DFT results

Formula  Space group  Method  Mean bond length between the Ag site and its 7 nearest neighbours [Å]
Ag2TaNbO6  C2  DFT (r2SCAN)  2.885